Simulation summary

At the GGA-PBEsol level, Lu substituting for Ir in IrGe4 (P3121) (1 in 6) shows a D(E) averaged from about 0.4 eV below to about 0.4 eV above EF of 0.306 states/eV per atom.
At the HISS level, the (10-10) surface of CsVMo2O8 (P-3m1) (9.8 Å film) shows a highest spin magnetic moment among all atomic sites of 0.791 μ_B.